DFT results

1. BaSe2 (space group C2/c): r2SCAN+rVV10 magnetic moment 0.00 μB/atom
2. S3SeTi2 (space group C2/m): r2SCAN+rVV10 magnetic moment 0.00 μB/atom
3. MgO8ThV2 (space group Pc): r2SCAN+U magnetic moment 0.00 μB/atom
4. BiGeTe3 (space group R-3): r2SCAN magnetic moment 0.00 μB/atom
5. BiCaCu3Pd (space group R3m): r2SCAN magnetic moment 0.00 μB/atom
6. Hg3Li8Mg4P8Zn (space group Pm): r2SCAN magnetic moment 0.00 μB/atom
7. La4Mg2N4S (space group P-3m1): r2SCAN+rVV10 magnetic moment 0.00 μB/atom
8. B4MgRu (space group Pbam): r2SCAN+rVV10 magnetic moment 0.00 μB/atom
9. Be4PdPt (space group Pmn21): r2SCAN magnetic moment 0.00 μB/atom
10. double perovskite Ba2MoNiO6: r2SCAN+U magnetic moment 0.00 μB/atom
11. Cs14O7Rb4 (space group P-3): r2SCAN magnetic moment 0.00 μB/atom
12. NaNbO5Si (space group Pnma): r2SCAN magnetic moment 0.00 μB/atom
13. AlN2Y (space group P3121): HSE06 magnetic moment 0.00 μB/atom
14. Sc2O (space group Fd-3m): PBEsol magnetic moment 0.00 μB/atom
15. GaNb2Ta (space group P42/mmc): r2SCAN magnetic moment 0.00 μB/atom
16. Hf2Nb5Tc (space group P4/mmm): r2SCAN magnetic moment 0.00 μB/atom
17. CuO3V (space group R-3c): r2SCAN magnetic moment 0.00 μB/atom
18. AuSbTe (space group C2/m): r2SCAN+rVV10 magnetic moment 0.00 μB/atom
19. Bi2Se2Te (space group R3m): r2SCAN magnetic moment 0.00 μB/atom
20. Ir5Si3 (space group R-3m): r2SCAN magnetic moment 0.00 μB/atom
21. Hf2Zr3C3 (space group P63/mmc): r2SCAN magnetic moment 0.00 μB/atom
22. Al7Ga2Ir3Os2 (space group P-4n2): r2SCAN magnetic moment 0.00 μB/atom
23. In3Sb2Sn3 (space group P-4m2): r2SCAN magnetic moment 0.00 μB/atom
24. Nd3SrTe4 (space group Pm-3m): PBEsol (remark: 4f moments left out) magnetic moment 0.00 μB/atom